compound; space group; system; theory; result
Al₃NiPt₂; P4̄m2, #115; under 8 GPa pressure; v2-sregTM; density of states within about 0.2 eV of the Fermi level 0.477 states/eV per atom
NOBrF₄; I4cm, #108; under 1 GPa pressure; PBEsol+D3(BJ); mean electron mass 1.91 electron masses